1. the Σ11 (113)[1-10] symmetric tilt grain boundary in fcc Ir, pulled along its normal at 0 K with the lateral lattice held, 22-site bicrystal 2.7 Å across at its narrowest with boundaries 13 Å apart: GGA-PBEsol (remark: not checked against measurements) change in the ideal tensile strength from the perfect crystal's (that being pulled the same way in its smallest cell) -25.4 %